Calculated properties

Formula, System, Theory, Remark, Result
F/α-cristobalite SiO2(101) at a coverage of 4.9 nm⁻², "etch step (*O)2SiF2 + H2O(g) → (*O)SiF2(OH) + *OH (H2O breaking the Si-O back bond; once the site has reacted with 1 HF), 1.63 nm² supercell", HSE06-D3(BJ)//r²SCAN+rVV10, not checked against measurements, energy change on adsorption of the intact reactant (negative if bound) -0.23 eV; reaction energy from separated reactants to product 0.03 eV; reaction energy ΔE at the best site identified (product minus isolated reactants) -0.26 eV
Si(001)-(2×1):H, "reaction SnCl2(g) + H* → SnHCl2* (insertion in a surface bond) at a surface Si atom, 2.36 nm² surface cell", HSE06-D3(BJ)//r²SCAN+rVV10 with a ωB97M-V cluster correction, not checked against measurements, energy change on reactant adsorption (adsorbed minus separated) -0.69 eV; reaction energy relative to the separated reactants -0.55 eV